Computed values

Task: estimate the DFT-r2SCAN result for iodine trapped by the silicon vacancy in IrSi (space group Pnma) (I next to 6 Ir and 4 Si, including the vacancy's formation, I taken from HI with release of H2, removed Si referred to the pure element) (remark: not checked against measurements).
Answer: energy of solution ΔE_sol (ZPE not included) 4.19 eV and ZPE-corrected solution energy 4.21 eV

Task: estimate the DFT-PBEsol result for the band of the S-H stretch of SH bonded to Mo (one mode per cell) at the reacting site after the step O-MoCl4* + H2S → O-MoCl3(SH)* + HCl (earlier: MoCl5 binds at O-H and loses Cl as HCl) on α-cristobalite SiO2(101) with 4.9 single silanols per nm² (1.6 nm² cell) (remark: such values missed their lab check in r2SCAN+rVV10; the product may have lower forms).
Answer: ν̃_harm 2524 cm-1